Computed values

amorphous Al2O3–largely disordered PbY interface, interfacial oxygen 2 nm⁻² / r²SCAN with HSE06 band edges (remark: a learned potential made the glass; doubtful) / p-type Schottky barrier: 4.751 eV
tetragonal InGaAs2(100) [zincblende (110)] on top of rhombohedral Ba2BiSbO6(11-20) / r²SCAN+rVV10 / work of interfacial separation: 0.78 J m-2 / shortest distance across the interface: 1.79 Å / interface dipole potential step ΔV: 0.53 eV
amorphous Mg0.8B0.2O1.1/GaN heterojunction / r2SCAN meta-GGA (remark: a learned potential made the glass) / gate insulator density ρ_ins: 2.734 g/cc / optical dielectric constant of the insulator: 2.689
Fm-3m Ir(110) on C2/m NbAs2(001) / r²SCAN+rVV10 / shortest distance across the interface: 2.31 Å / work function difference (Ir minus NbAs2): 0.96 eV
P21/c Pt5Se4(001) on I4/m CsAgO(101) / r²SCAN+rVV10 (remark: this method failed a lab check: work of separation) / work of interfacial separation: 0.49 J m-2
tetragonal TiAlN2(001) [rock salt (100)] on top of tetragonal ZnGa2Se4(100) / r²SCAN+rVV10 / shortest distance across the interface: 2.49 Å
crystalline W3ZrC4 on amorphous Al2O3 with 7 O/nm² between them / r²SCAN with HSE06 band edges (remark: a learned potential made the glass; doubtful) / p-type Schottky barrier: 4.063 eV
Mo3Si on a Ge(111) substrate / r²SCAN with HSE06 band edges / n-type Schottky barrier: 0.67 eV / p-type Schottky barrier: -0.02 eV
P4/nmm LaOBr(001) on P42/mnm IrO2(110) / r²SCAN+rVV10 (remark: an idealized interface; this method failed its lab check) / high-frequency (clamped-ion) inverse interface capacitance: 3.8 m²/F / added EOT (electronic response only): 1.3 Å
interstitial Na at the Ge/Si(111) interface, 1.95×10¹⁴ per cm² / r2SCAN meta-GGA / segregation energy relative to bulk silicon: -0.22 eV / segregation energy relative to bulk germanium: -0.06 eV / partitioning energy (bulk Ge minus bulk Si): -0.16 eV
RuV on amorphous SiO2 / r²SCAN with HSE06 band edges (remark: a learned potential made the glass; doubtful) / p-type Schottky barrier: 5.149 eV
W(111) [Im-3m] on top of hexagonal MoSe2(0001) / r²SCAN+rVV10 / shortest distance across the interface: 2.51 Å / interface dipole potential step ΔV: -0.41 eV